DFT results

AlHBr (Immm) (on the lattice of TlHBr) was studied in PBEsol (remark: doubtful), where its mean distance d_avg of the 9 nearest atoms from the Al site equals 3.339 Å.